Simulation summary

[r2SCAN+rVV10] Y6SbTe3S2 in C2/m: wavelength (dip in reflectance) = 460 nm, reflectance (dip in reflectance) = 24 %
[r2SCAN meta-GGA] LaRh4Bi in F-43m: wavelength (dip in reflectance) = 400 nm, reflectance (dip in reflectance) = 48 %